According to DFT-r2SCAN, tetragonal Nb4VSn2Ge [I4/mcm] has a magnetic moment of 0.0 Bohr magnetons per atom.
According to r²SCAN+rVV10, cubic Pb2MgTeO6 [Fm-3m] has a magnetic moment of 0.0 Bohr magnetons per atom.
According to DFT-r2SCAN, orthorhombic Ba2ZnO3 [Immm] has a magnetic moment of 0.0 Bohr magnetons per atom.
According to r²SCAN+rVV10, tetragonal ThGeTe [I4/mmm] has a magnetic moment of 0.0 Bohr magnetons per atom.
At the DFT-r2SCAN level, monoclinic ScBe3AlC3 [P21/m] shows a magnetic moment of 0.0 Bohr magnetons per atom.
According to r²SCAN+rVV10, trigonal SnB2O3F2 [P31m] has a magnetic moment of 0.0 Bohr magnetons per atom.
At the DFT-r2SCAN level, tetragonal CoPt4CuAl2 [P4/mmm] shows a magnetic moment of 0.3 Bohr magnetons per atom.
According to DFT-r2SCAN, tetragonal SrCuSF [P4/nmm] has a magnetic moment of 0.0 Bohr magnetons per atom.